DFT results

[r2SCAN on HSE06 geometries] hexagonal La₂O₃ (P3̄m1), hafnium–vacancy defect pair (Hf_La–Vac_O), charge -3, spin 1, on the O site with 4 La at a mean 2.39 Å, about Cs symmetry, nucleus: La with 6 O at 2.40 to 3.03 Å, 3.69 Å from the atom with the most spin, mean of 2 alike (remark: hardly checked against measurements for such a metal; the ground state is unsure; the orbital term is left out, and may be large; the isotropic part lacks core polarization): isotropic part of the ¹³⁹La hyperfine tensor = 122 MHz, axial component T of the ¹³⁹La A-tensor (A∥ = a_iso + 2T) = 9.27 MHz